| Crystal | Symmetry | lab value | Method | E$_{form}$ [eV/atom] |
|---|---|---|---|---|
| rutile-type TaO$_{2}$ | - | - | SevenNet-l3i5 (machine-learned potential) | -2.57 |
| Ag2CaNI | P4/mmm | - | LAK | -0.34 |
| YAlO$_{3}$ | No. 156 | YAlO3 (perovskite, Pnma): formation enthalpy -1813.4 kJ/mol (298 K) | GGA-PBE | -3.02 |
| PdPtSi$_{4}$ | No. 166 | - | GGA-PBE | -0.13 |